A Ga atom (bonded to 4 O at 1.80 to 1.88 Å) in a-InGaZnO4 (cooling rate 270 K/ps) (melt-quench model no. 5, without defects) was studied in LAK on r²SCAN geometries (remark: such values missed their lab check; a learned potential made the glass), where its quadrupole coupling C_Q of ⁷¹Ga equals 13.9 MHz.